Computed values

## HgBeTe2 (I-42d)
r²SCAN, harmonic results
r2SCAN wavenumber of the lowest Γ-point optical phonon (negative when imaginary): 33 cm-1
frequency of the top phonon branch at Γ at the r2SCAN level, ignoring LO-TO splitting: 445 cm-1
softest cell-doubling zone-boundary phonon in r2SCAN (imaginary frequencies given as negative): 27 cm-1
r2SCAN imaginary soft-mode frequency (most negative value, 0 if none): 0 cm-1
maximum phonon energy ħω_max (r²SCAN): 445 cm-1
r²SCAN mean phonon frequency: 173 cm-1

## ordered Sr0.75Ca0.25O (Pm-3m)
r²SCAN, harmonic results
r2SCAN wavenumber of the lowest Γ-point optical phonon (negative when imaginary): 87 cm-1
frequency of the top phonon branch at Γ at the r2SCAN level, ignoring LO-TO splitting: 348 cm-1
softest cell-doubling zone-boundary phonon in r2SCAN (imaginary frequencies given as negative): 93 cm-1
r2SCAN imaginary soft-mode frequency (most negative value, 0 if none): 0 cm-1
maximum phonon energy ħω_max (r²SCAN): 494 cm-1
r²SCAN mean phonon frequency: 231 cm-1